Simulation summary

## Sr2ZrFeO6 (Fm-3m, #225)
PBE results
remark: doubtful
volume: 12.5 Å3/atom